Computed values

Q: What does DFT (r2SCAN) give for RhPdPtSb (#129)?
A: The Rh 4d electron count per atom (filled states) is 8.5, the normalized first moment of the occupied Rh 4d projected density of states about E_F is -2.55 eV, the Pd 4d electron count per atom (filled states) is 9.4, the normalized first moment of the occupied Pd 4d projected density of states about E_F is -2.83 eV, the Pt 5d electron count per atom (filled states) is 9.1 and the normalized first moment of the occupied Pt 5d projected density of states about E_F is -3.40 eV.

Task: estimate the DFT (r2SCAN) result for Sr2TcO4 (I4/mmm).
Answer: Tc 4d electron count per atom (filled states) 4.8, occupied Tc 4d band centre relative to the VBM -3.85 eV, O 2p electron count per atom (filled states) 5.1 and occupied O 2p band centre relative to the VBM -3.81 eV

Q: What does r²SCAN+rVV10 give for Cs3Ag2SrBr9 (P-3m1)?
A: The Cs 5p electron count per atom (filled states) is 6.0, the normalized first moment of the occupied Cs 5p projected density of states about E_F is -7.24 eV, the Ag 4d electron count per atom (filled states) is 9.6, the normalized first moment of the occupied Ag 4d projected density of states about E_F is -3.69 eV, the Br 4p electron count per atom (filled states) is 5.6 and the normalized first moment of the occupied Br 4p projected density of states about E_F is -1.86 eV.

Task: estimate the r²SCAN+rVV10 result for Hg7InS6Cl5 (#2).
Answer: Hg 5d electron count per atom (filled states) 9.9, occupied Hg 5d band centre relative to the VBM -6.07 eV, In 5s electron count per atom (filled states) 0.9, occupied In 5s band centre relative to the VBM -6.67 eV, In 5p electron count per atom (filled states) 1.5 and S 3p electron count per atom (filled states) 4.8

Task: estimate the r²SCAN+rVV10 result for C16H6F4N4 (#14).
Answer: F 2p electron count per atom (filled states) 5.2 and occupied F 2p band centre relative to the VBM -6.34 eV

Q: What does r²SCAN+rVV10 give for Ag2ScTe3 (#11)?
A: The Te 5p electron count per atom (filled states) is 4.5 and the normalized first moment of the occupied Te 5p projected density of states about E_F is -2.05 eV.

Q: What does r²SCAN+rVV10 give for BaAgCdCl6 (#5)?
A: The Ag 4d electron count per atom (filled states) is 9.5, the occupied Ag 4d band centre relative to the VBM is -3.08 eV, the Ba 5p electron count per atom (filled states) is 6.0, the occupied Ba 5p band centre relative to the VBM is -11.32 eV, the Cd 4d electron count per atom (filled states) is 10 and the occupied Cd 4d band centre relative to the VBM is -6.97 eV.

Q: What does DFT (r2SCAN) give for ZrTaSn (#129)?
A: The Zr 4d electron count per atom (filled states) is 3.1, the normalized first moment of the occupied Zr 4d projected density of states about E_F is -1.79 eV, the Ta 5d electron count per atom (filled states) is 4.1, the normalized first moment of the occupied Ta 5d projected density of states about E_F is -2.02 eV, the Sn 5s electron count per atom (filled states) is 1.3 and the normalized first moment of the occupied Sn 5s projected density of states about E_F is -8.29 eV.